At the r2SCAN-D4//ωB97X-D3(BJ) level, the gas-phase dissociation Ti(NH2)2(NMe2) → Ti(NH2)2 + NMe2 (remark: not checked against measurements) shows a bond dissociation energy at 0 K of 3.51 eV.
According to CCSD(T)//ωB97X-D3(BJ), GeHBr<sub>3</sub> → GeBr<sub>3</sub> + H (gas phase) (remark: not checked against measurements) has a bond dissociation energy at 0 K of 3.23 eV.
According to r2SCAN-D4//ωB97X-D3(BJ), MoH<sub>2</sub>F<sub>4</sub> → MoH<sub>2</sub>F<sub>3</sub> + F (gas phase) (remark: not checked against measurements) has a bond dissociation energy at 0 K of 4.02 eV.
At the B2GP-PLYP-D3(BJ)//ωB97X-D3(BJ) level, the gas-phase dissociation Hdmae → (CH3)2NCHCH2OH + H (parent molecule: 2-dimethylaminoethanol) (remark: not checked against measurements) shows a bond dissociation energy at 0 K of 3.80 eV.
According to ωB97M-V//ωB97X-D3(BJ), the gas-phase dissociation PhNMe2 → C7H8N (SMILES C[N]c1ccccc1) + CH3 (parent molecule: N,N-dimethylaniline) (remark: not checked against measurements) has a bond dissociation energy at 0 K of 2.99 eV.
According to PBE0-D3(BJ)//ωB97X-D3(BJ), the gas-phase dissociation W(O)Me2 → WMe2 + O (remark: not checked against measurements; a ground state's spin is unsure) has a bond dissociation energy at 0 K of 7.45 eV.
At the ωB97M-V//ωB97X-D3(BJ) level, the gas-phase dissociation C3H6 → allyl + H (parent molecule: propene, allyl: allyl radical) (remark: not checked against measurements) shows a bond dissociation energy at 0 K of 3.70 eV.
At the ωB97M-V//ωB97X-D3(BJ) level, C<sub>2</sub>F<sub>3</sub>Br → CF<sub>2</sub>CBr + F (gas phase) (parent molecule: bromotrifluoroethylene) (remark: not checked against measurements) shows a bond dissociation energy at 0 K of 5.07 eV.
At the CCSD(T)//ωB97X-D3(BJ) level, TaBr<sub>2</sub> → TaBr + Br (gas phase) (remark: not checked against measurements; includes a large, rough spin-orbit shift; a ground state's spin is unsure) shows a bond dissociation energy at 0 K of 4.37 eV.
According to ωB97M-V//ωB97X-D3(BJ), the gas-phase dissociation CH2FCH2 → C2H3F + H (parent molecule: 2-fluoroethyl radical) (remark: not checked against measurements) has a bond dissociation energy at 0 K of 1.36 eV.
At the B2GP-PLYP-D3(BJ)//ωB97X-D3(BJ) level, the gas-phase dissociation ZrCpBr3 → ZrBr3 + Cp (remark: not checked against measurements) shows a bond dissociation energy at 0 K of 4.49 eV.
At the B2GP-PLYP-D3(BJ)//ωB97X-D3(BJ) level, the gas-phase dissociation AsH(iPr) → As(iPr) + H (remark: not checked against measurements) shows a bond dissociation energy at 0 K of 2.84 eV.
According to B2GP-PLYP-D3(BJ)//ωB97X-D3(BJ), the gas-phase dissociation Hacac → CH3C(CH)OH + CH3CO (parent molecule: acetylacetone (enol)) (remark: not checked against measurements) has a bond dissociation energy at 0 K of 4.69 eV.
At the CCSD(T)//ωB97X-D3(BJ) level, the gas-phase dissociation Se(SiMe3)F → Se(SiMe3) + F (remark: not checked against measurements) shows a bond dissociation energy at 0 K of 3.32 eV.
According to CCSD(T)//ωB97X-D3(BJ), CFClBrI → CClBrI + F (gas phase) (remark: not checked against measurements) has a bond dissociation energy at 0 K of 4.36 eV.
According to r2SCAN-D4//ωB97X-D3(BJ), ZrCl<sub>2</sub>I → ZrClI + Cl (gas phase) (remark: not checked against measurements) has a bond dissociation energy at 0 K of 5.26 eV.
At the B2GP-PLYP-D3(BJ)//ωB97X-D3(BJ) level, the gas-phase dissociation SiH3Ph → SiH2Ph + H (remark: not checked against measurements) shows a bond dissociation energy at 0 K of 3.78 eV.
At the B2GP-PLYP-D3(BJ)//ωB97X-D3(BJ) level, the gas-phase dissociation GaH2(NEt2) → GaH2 + NEt2 (remark: not checked against measurements) shows a bond dissociation energy at 0 K of 3.49 eV.
At the ωB97M-V//ωB97X-D3(BJ) level, the gas-phase dissociation BBr3(thf) → BBr3 + THF (thf: tetrahydrofuran) (remark: not checked against measurements) shows a bond dissociation energy at 0 K of 0.88 eV.
At the B2GP-PLYP-D3(BJ)//ωB97X-D3(BJ) level, the gas-phase dissociation GeMe3(NH2) → GeMe3 + NH2 (remark: not checked against measurements) shows a bond dissociation energy at 0 K of 3.78 eV.
According to CCSD(T)//ωB97X-D3(BJ), the gas-phase dissociation Ga(NMe2) → Ga + NMe2 (remark: not checked against measurements) has a bond dissociation energy at 0 K of 3.19 eV.
According to B2GP-PLYP-D3(BJ)//ωB97X-D3(BJ), the gas-phase dissociation Ta(vinyl)Cl4 → TaCl4 + C2H3 (remark: not checked against measurements) has a bond dissociation energy at 0 K of 2.87 eV.
According to ωB97M-V//ωB97X-D3(BJ), the gas-phase dissociation Se(SiMe3)F → SeF + SiMe3 (remark: not checked against measurements) has a bond dissociation energy at 0 K of 3.39 eV.
At the r2SCAN-D4//ωB97X-D3(BJ) level, IrHCl → IrCl + H (gas phase) (remark: not checked against measurements) shows a bond dissociation energy at 0 K of 2.89 eV.
At the B2GP-PLYP-D3(BJ)//ωB97X-D3(BJ) level, the gas-phase dissociation GaMe(tBu) → GaMe + tBu (remark: not checked against measurements) shows a bond dissociation energy at 0 K of 1.00 eV.
At the r2SCAN-D4//ωB97X-D3(BJ) level, the gas-phase dissociation Ti(CH2SiMe3)Cl3 → Ti(CH2SiMe3)Cl2 + Cl (remark: not checked against measurements) shows a bond dissociation energy at 0 K of 4.51 eV.
According to ωB97M-V//ωB97X-D3(BJ), MoF<sub>5</sub>(NCO) → MoF<sub>4</sub>(NCO) + F (gas phase) (remark: not checked against measurements) has a bond dissociation energy at 0 K of 3.37 eV.
At the ωB97M-V//ωB97X-D3(BJ) level, SiF<sub>2</sub>(OSiH<sub>3</sub>) → SiF(OSiH<sub>3</sub>) + F (gas phase) (remark: not checked against measurements) shows a bond dissociation energy at 0 K of 4.35 eV.
At the ωB97M-V//ωB97X-D3(BJ) level, CH<sub>3</sub>CCl<sub>3</sub> → CCl<sub>3</sub>CH<sub>2</sub> + H (gas phase) (parent molecule: 1,1,1-trichloroethane) (remark: not checked against measurements) shows a bond dissociation energy at 0 K of 4.39 eV.
According to B2GP-PLYP-D3(BJ)//ωB97X-D3(BJ), the gas-phase dissociation SiH3(NHtBu) → SiH2(NHtBu) + H (remark: not checked against measurements) has a bond dissociation energy at 0 K of 3.74 eV.
At the r2SCAN-D4//ωB97X-D3(BJ) level, the gas-phase dissociation Ta(SiMe3)F4 → Ta(SiMe3)F3 + F (remark: not checked against measurements) shows a bond dissociation energy at 0 K of 6.21 eV.
At the B2GP-PLYP-D3(BJ)//ωB97X-D3(BJ) level, RhH(PF<sub>3</sub>)<sub>3</sub> → Rh(PF<sub>3</sub>)<sub>3</sub> + H (gas phase) (remark: not checked against measurements) shows a bond dissociation energy at 0 K of 3.15 eV.